First-principles data

We ran r²SCAN+rVV10 on the (100) facet of TlRbS4 (No. 1) and found that its γ_surf is 0.27 J/m2. When the (10-13) facet of GaHfCu2 (No. 194) is calculated with r²SCAN, the γ_surf is 1.96 J/m2. When the (10-1) facet of MoTaCa2O6 (No. 11) is calculated with r²SCAN+U+rVV10, the γ_surf is 1.59 J/m2. When the (1-32) facet of Al15Ag16SbTe8Se24 (No. 1) is calculated with r²SCAN, the γ_surf is 0.34 J/m2. When the (0001) surface of Sr2MgH6 (P-3m1) is calculated with r²SCAN, the γ_surf is 0.50 J/m2. We ran r²SCAN on the (31-2) surface of Zr4N5 (C2/m) and found that its γ_surf is 1.36 J/m2. We ran r²SCAN on the (101) facet of Ir4CrV3 (No. 123) and found that its γ_surf is 2.86 J/m2. When the (101) facet of CdAg2GeTe2Se2 (No. 5) is calculated with r²SCAN, the γ_surf is 0.29 J/m2. When the (103) surface of Bi12NiIn3O28 (P1) is calculated with r²SCAN, the γ_surf is 0.69 J/m2. We ran r²SCAN on the (110) facet of naquite (FeSi) and found that its γ_surf is 2.10 J/m2. We ran r²SCAN on the (21-30) facet of In3Ag2K (No. 191) and found that its γ_surf is 0.47 J/m2. When the (1-10) facet of ordered BeCdSn2Sb0.125P3.875 (No. 1) is calculated with r²SCAN, the γ_surf is 0.80 J/m2. When the (0001) surface of KCu4As2 (R-3m) is calculated with r²SCAN, the γ_surf is 0.51 J/m2. When the (001) facet of Au4HfMg (No. 12) is calculated with r²SCAN, the γ_surf is 1.30 J/m2. We ran r²SCAN on the (110) facet of cubic V2AlO4 and found that its γ_surf is 1.90 J/m2. We ran r²SCAN+rVV10 on the (111) surface of MnGeI4 (C2/m) and found that its γ_surf is 0.24 J/m2. We ran r²SCAN on the (103) surface of ErIrP (I41md) and found that its γ_surf is 1.62 J/m2. When the (110) facet of Al12Mg16Th (No. 217) is calculated with r²SCAN, the γ_surf is 0.73 J/m2. We ran r²SCAN on the (010) facet of Ga3Ni4Y2 (No. 64) (spin-restricted) and found that its γ_surf is 1.55 J/m2. When the (100) surface of MgGaAlS4 (I-4) is calculated with r²SCAN, the γ_surf is 0.66 J/m2. When the (010) facet of Ni7Zr2 (No. 12) (spin-restricted) is calculated with r²SCAN, the γ_surf is 2.47 J/m2. We ran r²SCAN on the (112) surface of Bi8In3Nb4MoO28 (P1) and found that its γ_surf is 0.78 J/m2. We ran r²SCAN on the (211) facet of Al2Mg4La (No. 136) and found that its γ_surf is 0.86 J/m2. We ran r²SCAN on the (210) facet of FeV2Ge (No. 131) and found that its γ_surf is 2.19 J/m2.